Calculated properties

RPBE//r²SCAN+rVV10 run on otherwise clean InP(111)A 2×2 surface, reaction C2H5* + H* → C2H6(g) (recombinative desorption) at two bonded surface atoms (In-C2H5 and P-H), periodic surface cell, 1.80 nm² (remark: r2SCAN+rVV10 missed its lab check on barriers; a higher saddle may lie on the way) finished: activation barrier = 1.68 eV, reverse barrier (from the adsorbed products) = 2.29 eV
r²SCAN+rVV10 run on clean (001) surface of GaAs in the c(4×4)β structure, reaction Sb(CH3)3(g) → Sb(CH3)2* + CH3* (dissociative adsorption) at the two atoms of one dimer (bare As and bare As), the block's central dimer, A_cell = 1.28 nm² (remark: this method missed its lab check on barriers; one fragment hasn't reached its own site) finished: activation barrier (from the adsorbed state) = 2.32 eV, transition-state energy (relative to the separated reactants) = 1.80 eV, overall barrier (largest rise from any state to a later one) = 2.32 eV
r²SCAN+rVV10 run on H/Ge(111) at a coverage of one H on every top-layer Ge atom, etch step (*Ge)GeCl3 + HCl(g) → *GeH + GeCl4(g) (HCl breaking the last Ge-Ge back bond), supercell cross-section 1.25 nm² (remark: this method missed its lab check on barriers) finished: activation barrier (from the adsorbed state) = 2.22 eV, transition-state energy (relative to the separated reactants) = 1.98 eV, reverse barrier (from the adsorbed products) = 1.78 eV, overall barrier (largest rise from any state to a later one, desorption included) = 2.22 eV
rev-vdW-DF2 on r²SCAN+rVV10 geometries run on organosilicate glass (SiCOH) with 25% of its bridges as Si-CH2-Si (Si32C16O48H32 model), reaction Si-C + CH3OH → Si-OCH3 + H-C of one molecule with one Si-C bond, at the bond site of the lowest-energy saddle point identified (remark: barely checked against measurements; the glass is a bond-switching model; probably about 0.2 eV too low, to judge by coupled cluster on molecules) finished: activation barrier (from the molecule's lowest state beside the bond) = 1.68 eV
ωB97M-V//r²SCAN+rVV10 run on glassy ZrF4, ligand transfer F* + SiHCl(CH3)2 → Cl* + SiHF(CH3)2, which hands Cl to a top Zr atom (originally bonded to 6 F), 1.39 nm^2 surface supercell (remark: r2SCAN+rVV10 missed its lab check on barriers; one site of one small amorphous model) finished: activation barrier (from the adsorbed state) = 0.78 eV, transition-state energy (relative to the separated reactants) = 0.03 eV, reverse barrier (from the adsorbed products) = 0.90 eV, overall barrier (largest rise from any state to a later one, desorption included) = 0.78 eV
HSE06-D3(BJ)//r²SCAN+rVV10 run on amorphous SiO2 with an areal fluorine density of 4.1 atoms/nm², etch step (*O)SiF3 + *Si-F → *O-*Si + SiF4(g) (SiF4 leaving, with a neighbour's F; once the site has reacted with 2 HF), at the Si atom initially coordinated to three F at 1.56, 1.57 and 1.57 Å and one O at 1.60 Å, breaking the 1.60 Å bond, 1.45 nm² supercell (remark: r2SCAN+rVV10 missed its lab check on barriers; one patch of a glass that a learned potential made; one site of one small amorphous model; the surface is metastable, as it has a lower form) finished: activation barrier = 3.54 eV, reverse barrier (from the adsorbed products) = 1.36 eV
PBE0-D3(BJ) on r²SCAN+rVV10 geometries run on amorphous ZnSnO3, reaction Sn-O + HF → Sn-F + H-O of one molecule with one Sn-O bond, at one 2.05 Å bond picked for a low transition state, with the attacked Sn bonded to 6 O, and the leaving O to 3 Sn at angles of 109° and 144° to the bond (remark: barely checked against measurements; a learned potential made the glass; probably about 0.2 eV too low, to judge by coupled cluster on molecules; the search is unsure in glasses with a metal; the attacked bond doesn't fully break) finished: activation barrier (from the molecule's lowest state beside the bond) = 0.30 eV
HSE06-D3(BJ)//r²SCAN+rVV10 run on hydroxylated m-HfO2(-111) (2.3 terminal OH, 2.3 bridging OH and 2.3 H2O per nm²), reaction O-H* + ZnEt2 → O-ZnEt* + C2H6 (first ligand exchange), periodic surface cell, 1.31 nm² (remark: r2SCAN+rVV10 missed its lab check on barriers; other bonds change too) finished: activation barrier (from the adsorbed state) = 0.63 eV, transition-state energy (relative to the separated reactants) = -0.50 eV, reverse barrier (from the adsorbed products) = 1.14 eV, overall barrier (largest rise from any state to a later one, desorption included) = 0.63 eV
RPBE//r²SCAN+rVV10 run on hydroxylated α-Al2O3(0001), with 5.1 terminal OH and 5.1 bridging OH per nm², reaction O-H* + SiH2Cl2 → O-SiH2Cl* + HCl (first ligand exchange), 1.37 nm² cell (remark: r2SCAN+rVV10 missed its lab check on barriers; the saddle covers only part of the step) finished: activation barrier (from the start of the path) = 0.52 eV, transition-state energy (relative to the separated reactants) = 0.81 eV, reverse barrier (largest rise from a minimum to a saddle) = 0.31 eV, overall barrier (largest rise from any state to a later one, desorption included) = 0.81 eV
HSE06-D3(BJ)//r²SCAN+rVV10 run on LiF(100), ligand transfer F* + AlF(CH3)2 → CH3* + AlF2(CH3), which hands CH3 to a top Li atom (originally bonded to 5 F), 1.18 nm² cell (remark: r2SCAN+rVV10 missed its lab check on barriers; no saddle was found) finished: activation barrier (from the adsorbed state) = 3.28 eV
HSE06-D3(BJ)//r²SCAN+rVV10 run on amorphous Si3N4 with 4.3 NH2 and 4.3 NH per nm², etch step (*N)3Si(NH2) + HCl(g) → (*N)2SiCl(NH2) + *NH (HCl breaking the Si-N back bond), at a site where one Si atom starts bonded to N at 1.73, N at 1.73, N at 1.79, N at 1.79 Å, 1.16 nm² cell (remark: r2SCAN+rVV10 missed its lab check on barriers; a higher saddle may lie on the way; its edge-sharing tetrahedra may be unusually reactive; one patch of a glass that a learned potential made; one site of one small amorphous model; the saddle covers only a later part of the step; the surface is metastable, as it has a lower form) finished: activation barrier (from the adsorbed state) = 1.75 eV, transition-state energy (relative to the separated reactants) = 0.34 eV
HSE06-D3(BJ)//r²SCAN+rVV10 run on 2×1-reconstructed clean Ge(001), reaction Si3H8(g) → SiH(SiH3)2* + H* (dissociative adsorption; SiH(SiH3)2 goes to the Sn atom and H to the Ge atom) at the two atoms of one dimer (bare Ge and bare Sn), periodic surface cell, 2.56 nm² (remark: r2SCAN+rVV10 missed its lab check on barriers; a lower path may exist; the saddle covers only part of the step) finished: activation barrier (from the adsorbed state) = 0.56 eV, transition-state energy (relative to the separated reactants) = -0.39 eV